Calculated properties

A surface Ta atom (bonded to 10 Ta, and to Cl and W of the adsorbate; 0.1 Å above the adsorbate-free surface's top heavy atom) beside the adsorbed product of the step WCl4* → WCl3* + Cl* (earlier: WCl5 dissociates at its bond to Cl) on clean Ta(110) surface (coverage 0.81 per nm²) was studied in r2SCAN ΔSCF on r2SCAN+rVV10 geometries (remark: its lab check passed, but had no case like this; the product may have lower forms), where its Ta 4f7/2 core-level binding energy relative to EF (calibrated against one experimental peak) equals 22.18 eV, its ΔEB(Ta 4f7/2) relative to the substrate line equals 0.61 eV, its Ta 4f7/2 initial-state shift vs. the substrate line equals 0.65 eV and its Ta 4f7/2 final-state shift vs. the substrate line equals -0.04 eV. Within RPBE ΔSCF on r2SCAN+rVV10 geometries, a surface Ta atom (bonded to 5 N, and to F of the adsorbate; 0.5 Å below the adsorbate-free surface's top heavy atom) beside reacted CF3 (split into CF2 (on Ta) and F (on Ta)) on clean, distorted cubic TaN(100) surface (coverage 0.65 per nm²) (remark: its lab check passed, but had no case like this; the thin slab distorts; the surface is metastable, as it has a lower form; the slab is probably too thin, so it may be 0.4 eV off; its calibration, in a metal, may not carry over; other products may be lower) is found to have a Ta 4f7/2 core-level binding energy relative to EF (calibrated against one experimental peak) of 24.16 eV.